Computed values

wurtzite gallium(III) nitride, F-Sn pair (F_i–Sn_Ga), charge +1, spin 1/2, about C1 symmetry, nucleus: Ga with 4 N at 1.89 to 1.95 Å, 1.89 Å from the atom with the most spin by DFT-HSE06 (remark: the isotropic part lacks core polarization) => isotropic ⁶⁹Ga hyperfine coupling a -107 MHz, axial ⁶⁹Ga hyperfine coupling b (A∥ = a + 2b) 2.26 MHz
β-gallium(III) oxide, Os atom occupying a Ga lattice site, charge +2, spin 3/2, on the Ga site with 6 O at a mean 2.00 Å, about Cs symmetry, nucleus: Ga with 4 O at 1.82 to 1.92 Å, 3.39 Å from the atom with the most spin by DD-PBE0 on HSE06 geometries (remark: the isotropic part lacks core polarization) => isotropic ⁶⁹Ga hyperfine coupling a 9.26 MHz, axial ⁶⁹Ga hyperfine coupling b (A∥ = a + 2b) 1.27 MHz